cubic Y2O3 (Ia-3), Ge on Y's site next to Zr on Y's site, charge +1, spin 1/2, on the Y site with 6 O at a mean 2.28 Å and the Y site with 6 O at a mean 2.28 Å, about C1 symmetry, nucleus: O with 1 Ge at 1.85 Å and 3 Y at 2.34 to 2.52 Å, 1.85 Å from the atom with the most spin by hybrid DFT (HSE06) (remark: this charge is never the stable one) => isotropic ¹⁷O hyperfine coupling a -49.5 MHz, axial ¹⁷O hyperfine coupling b (A∥ = a + 2b) -13.2 MHz, quadrupole coupling eQVzz/h of ¹⁷O -5.37 MHz, field-gradient asymmetry η 0.09, net spin on the atom (in its Voronoi cell) 0.081 electrons, net s spin on the atom (in its PAW sphere) 0.006 electrons
alpha-Al2O3 (R-3c), Hf on Al's site next to La on Al's site, charge 0, spin 1/2, about C3 symmetry, nucleus: O with 3 Al at 1.80 to 1.94 Å and 1 La at 2.16 Å, 4.05 Å from the atom with the most spin, mean of 3 alike by PBEsol on HSE06 geometries => isotropic ¹⁷O hyperfine coupling a -2.64 MHz, axial ¹⁷O hyperfine coupling b (A∥ = a + 2b) -0.75 MHz, quadrupole coupling eQVzz/h of ¹⁷O 3.76 MHz, net spin on the atom (in its Voronoi cell) 0.006 electrons
monoclinic zirconium oxide (P21/c, no. 14), Ta_Zr–Al_Zr pair, charge -1, spin 1/2, about C1 symmetry, nucleus: O with 1 Ta at 2.02 Å and 2 Zr at 2.08 to 2.11 Å, 2.02 Å from the atom with the most spin by PBEsol on HSE06 geometries => isotropic ¹⁷O hyperfine coupling a 3.85 MHz, axial ¹⁷O hyperfine coupling b (A∥ = a + 2b) -3.33 MHz, quadrupole coupling eQVzz/h of ¹⁷O 2.23 MHz, net spin on the atom (in its Voronoi cell) 0.044 electrons
β-gallia, Mg_Ga–Cl_O pair, charge +1, spin 1/2, on the O site with 3 Ga at a mean 1.91 Å and the Ga site with 6 O at a mean 2.00 Å, about C1 symmetry, nucleus: O with 3 Ga at 1.85 to 1.93 Å, 2.74 Å from the atom with the most spin by hybrid DFT (HSE06) => isotropic ¹⁷O hyperfine coupling a -5.28 MHz, axial ¹⁷O hyperfine coupling b (A∥ = a + 2b) -6.13 MHz, quadrupole coupling eQVzz/h of ¹⁷O 6.67 MHz, field-gradient asymmetry η 0.13, net spin on the atom (in its Voronoi cell) 0.032 electrons, net s spin on the atom (in its PAW sphere) 0.001 electrons
α-quartz SiO2 (P3221), Mg on Si's site next to interstitial K, charge 0, spin 1/2, about C1 symmetry, nucleus: O with 1 Si at 1.61 Å, 1 Mg at 2.03 Å and 1 K at 2.43 Å, 2.37 Å from the atom with the most spin by PBEsol on HSE06 geometries (remark: HSE06, which gave the structure, may spread the hole too far) => isotropic ¹⁷O hyperfine coupling a -53.4 MHz, axial ¹⁷O hyperfine coupling b (A∥ = a + 2b) -54.2 MHz, quadrupole coupling eQVzz/h of ¹⁷O -5.74 MHz, net spin on the atom (in its Voronoi cell) 0.358 electrons
monoclinic hafnium dioxide (P21/c, no. 14), Li_i–Ba_Hf pair, charge 0, spin 1/2, about C1 symmetry, nucleus: O with 3 Hf at 2.04 to 2.12 Å, 2.63 Å from the atom with the most spin by r2SCAN on HSE06 geometries (remark: this charge is never the stable one; in a test radical the isotropic part was over 25% off the all-electron value) => isotropic ¹⁷O hyperfine coupling a -8.79 MHz, axial ¹⁷O hyperfine coupling b (A∥ = a + 2b) -5.58 MHz
MgO (magnesia) (Fm-3m, no. 225), V_O–Ti_Mg pair, charge 0, spin 1, about C4v symmetry, nucleus: O with 5 Mg at 2.08 to 2.10 Å and 1 Ti at 2.27 Å, 2.27 Å from the atom with the most spin by r2SCAN on HSE06 geometries (remark: in a test radical the isotropic part was over 25% off the all-electron value) => isotropic ¹⁷O hyperfine coupling a -2.31 MHz, axial ¹⁷O hyperfine coupling b (A∥ = a + 2b) 0.49 MHz
wurtzite ZnO (P63mc), Pt on Zn's site, charge -1, spin 1/2, about Cs symmetry, nucleus: O with 4 Zn at 1.94 to 1.99 Å, 3.18 Å from the atom with the most spin by PBEsol on HSE06 geometries => isotropic ¹⁷O hyperfine coupling a -13.3 MHz, axial ¹⁷O hyperfine coupling b (A∥ = a + 2b) -1.67 MHz, quadrupole coupling eQVzz/h of ¹⁷O 0.54 MHz, net spin on the atom (in its Voronoi cell) 0.013 electrons
bixbyite In2O3 (Ia-3), Ga on In's site next to Zn on In's site, charge 0, spin 1/2, on the In site with 6 O at a mean 2.18 Å and the In site with 6 O at a mean 2.19 Å, about C1 symmetry, nucleus: O with 4 In at 2.13 to 2.27 Å, 2.71 Å from the atom with the most spin by DD-PBE0 on HSE06 geometries (remark: a lower, rearranged state exists) => isotropic ¹⁷O hyperfine coupling a -8.06 MHz, axial ¹⁷O hyperfine coupling b (A∥ = a + 2b) -10.9 MHz, quadrupole coupling eQVzz/h of ¹⁷O -1.28 MHz, net spin on the atom (in its Voronoi cell) 0.059 electrons
rutile germanium oxide, Mo_Ge, charge 0, spin 1, about D2h symmetry, nucleus: O with 2 Ge at 1.87 Å and 1 Mo at 1.97 Å, 1.97 Å from the atom with the most spin, mean of 2 alike by DD-PBE0 on HSE06 geometries => isotropic ¹⁷O hyperfine coupling a 4.74 MHz, axial ¹⁷O hyperfine coupling b (A∥ = a + 2b) 1.56 MHz, quadrupole coupling eQVzz/h of ¹⁷O 5.01 MHz, net spin on the atom (in its Voronoi cell) 0.020 electrons
zircon-type ZrSiO4, La_Zr–La_Zr pair, charge -1, spin 1/2, about Cs symmetry, nucleus: O with 1 Si at 1.62 Å and 2 La at 2.39 to 2.41 Å, with the most spin by hybrid DFT (HSE06) => isotropic ¹⁷O hyperfine coupling a -27.1 MHz, axial ¹⁷O hyperfine coupling b (A∥ = a + 2b) -69.5 MHz, quadrupole coupling eQVzz/h of ¹⁷O -7.82 MHz, field-gradient asymmetry η 0.62, net spin on the atom (in its Voronoi cell) 0.432 electrons, net s spin on the atom (in its PAW sphere) 0.007 electrons
HfZrO4 (Pc), Al on Zr's site next to Ta on Hf's site, polar orthorhombic phase, Hf and Zr in alternate (001) planes, charge -1, spin 1/2, about C1 symmetry, nucleus: O with 1 Ta at 2.01 Å, 1 Zr at 2.14 Å and 1 Hf at 2.16 Å, 2.01 Å from the atom with the most spin by r2SCAN on HSE06 geometries (remark: in a test radical the isotropic part was over 25% off the all-electron value) => isotropic ¹⁷O hyperfine coupling a 0.89 MHz, axial ¹⁷O hyperfine coupling b (A∥ = a + 2b) -2.44 MHz